Calculated properties

harmonic transition-state theory on r2SCAN+rVV10//rev-vdW-DF2 gives the reaction Ru(CH2CHCHCH2)(PhEt)* + O* → Ru(PhEt)* + CH2CHCHCH2O* on Ru(0001) (PhEt: ethylbenzene) (remark: the same calculation in rev-vdW-DF2 missed its lab check on barriers; only an estimate, as no saddle converged) a log10(k_f/s⁻¹) at 200 °C, per site at unit coverages of -8.1, a log10(k_f/s⁻¹) at 300 °C, per site at unit coverages of -4.4, a log10(k_f/s⁻¹) at 400 °C, per site at unit coverages of -1.7 and a log10(k_rev/s⁻¹) at 300 °C, per site at unit coverages of -1.7.

harmonic transition-state theory on r2SCAN+rVV10//rev-vdW-DF2 gives the elementary step CH2CH* + * → C2H2* + H* on Mo(111) (remark: the same calculation in rev-vdW-DF2 missed its lab check on barriers) a 200 °C forward rate constant, log10(k/s⁻¹) of 12.5, a 300 °C forward rate constant, log10(k/s⁻¹) of 12.6, a 400 °C forward rate constant, log10(k/s⁻¹) of 12.6 and a log10(k_rev/s⁻¹) at 300 °C, per site at unit coverages of 3.1.